First-principles data

compound & symmetry & system & method & remark & result & experimental value \\
\hline
rhombohedral BaMgSTe & R3m, no. 160 & - & GLLB-SC & - & hole effective mass m$_h$* harmonically averaged over directions 0.564 m₀ & - \\
tetragonal CSiO$_4$ & I4$_1$md, no. 109 & +2.4% strain along [110], no Poisson relaxation & PBEsol+D3 & - & hole effective mass m$_h$* harmonically averaged over directions 1.998 m₀ & - \\
monoclinic SiBr$_4$ & P2$_1$/c, no. 14 & at p = 0.5 GPa & PBEsol+D3(BJ) & doubtful & hole effective mass m$_h$* harmonically averaged over directions 2.731 m₀ & - \\
6H-SiC & P63mc & -2.4% biaxial strain in the (11-20) plane & GFN1-xTB (tight binding) & - & hole effective mass m$_h$* harmonically averaged over directions 0.865 m₀ & SiC (6H, P63mc): hole mass = 1 m_e (p-type, Hall measurements) \\
rhombohedral PbBi$_2$TiO$_6$ & R3, no. 146 & (0001)-plane biaxial strain: +2% & DFT (LDA) & - & hole effective mass m$_h$* harmonically averaged over directions 0.898 m₀ & - \\
rhombohedral Li$_2$SbAsO$_6$ & R-3, no. 148 & R-3 ordering, 100% unlike pairs & optB88-vdW & doubtful & hole effective mass m$_h$* harmonically averaged over directions 3.356 m₀ & - \\
rhombohedral Ga$_5$P$_2$As$_3$ & R3m, no. 160 & [11-20] axis strained uniaxially by +1.5% & DFT-PBEsol & - & hole effective mass m$_h$* harmonically averaged over directions 0.118 m₀; strain energy 1.699 meV atom⁻¹; tension-positive uniaxial stress 1.763 GPa & - \\
orthorhombic BaSrTi$_2$O$_6$ & Amm2, no. 38 & [001] axis strained uniaxially by -1.5% & DFT-PBE & doubtful & hole effective mass m$_h$* harmonically averaged over directions 1.216 m₀ & - \\
CsRbClI & P4mm & -3.6% biaxial strain in the (001) plane, other dimensions held & DFT-r2SCAN & doubtful & hole effective mass m$_h$* harmonically averaged over directions 1.129 m₀ & - \\
trigonal GeBi$_4$Te$_7$ & P-3m1, no. 164 & - & DFT (LDA) & - & hole effective mass m$_h$* harmonically averaged over directions 0.081 m₀ & - \\
MgCd2ZnS4 & P3m1 & +1% uniaxial strain along [1-100] & mBJ & - & hole effective mass m$_h$* harmonically averaged over directions 0.745 m₀ & - \\
trigonal InAlAs$_2$ & P3m1, no. 156 & - & optB88-vdW & - & hole effective mass m$_h$* harmonically averaged over directions 0.151 m₀ & - \\
cubic CeO$_2$ & - & (111)-plane biaxial strain: +1% & MS2 & doubtful & hole effective mass m$_h$* harmonically averaged over directions 1.386 m₀ & - \\
monoclinic SnGeSi$_2$O$_8$ & Pm, no. 6 & - & DFT-PBEsol & - & hole effective mass m$_h$* harmonically averaged over directions 1.405 m₀ & - \\
orthorhombic Ca$_3$Mn$_2$O$_7$ & Cmc2$_1$, no. 36 & - & DFT-r2SCAN & - & hole effective mass m$_h$* harmonically averaged over directions 2.755 m₀; maximum local spin moment 2.759 Bohr magnetons & - \\
trigonal CdZn$_5$S$_6$ & P3m1, no. 156 & (0001)-plane biaxial strain: +2% & DFT-PBE & - & hole effective mass m$_h$* harmonically averaged over directions 0.542 m₀; strain energy 6.226 meV atom⁻¹; mean biaxial stress (tension positive) 2.443 GPa & - \\
tetragonal PbTiO$_3$ & - & [001] axis strained uniaxially by +1.5% & GLLB-SC & - & hole effective mass m$_h$* harmonically averaged over directions 0.643 m₀ & - \\
trigonal Sn$_3$N$_4$ & P31c, no. 159 & - & DFT-PBEsol & doubtful & hole effective mass m$_h$* harmonically averaged over directions 1.471 m₀ & - \\
monoclinic Sc$_3$InAl$_2$N$_6$ & Cm, no. 8 & (001)-plane biaxial strain: +1.5% & r2SCAN+D3(BJ) & doubtful & hole effective mass m$_h$* harmonically averaged over directions 0.680 m₀ & - \\
orthorhombic WO$_3$ & Cmcm, no. 63 & [001] axis strained uniaxially by +1.2% & DFT-PBE & doubtful & hole effective mass m$_h$* harmonically averaged over directions 1.683 m₀ & - \\
hexagonal Cs$_2$TiGe$_3$O$_9$ & P6$_3$/m, no. 176 & (0001)-plane biaxial strain: +0.75% & DFT-PBE & - & hole effective mass m$_h$* harmonically averaged over directions 3.461 m₀; strain energy 0.425 meV atom⁻¹; mean biaxial stress (tension positive) 0.797 GPa & - \\
orthorhombic BiSeCl & Pnma, no. 62 & +2.25% shear, axes [010] and [001] & DFT-PBE & - & hole effective mass m$_h$* harmonically averaged over directions 1.015 m₀ & - \\
InSc5Al2N8 & I-4m2 & - & DFT-r2SCAN & - & hole effective mass m$_h$* harmonically averaged over directions 2.269 m₀ & - \\
rhombohedral CdZnSn$_2$O$_6$ & R3, no. 146 & (10-10)-plane biaxial strain: -2.25% & DFT-PBE & doubtful & hole effective mass m$_h$* harmonically averaged over directions 2.672 m₀ & - \\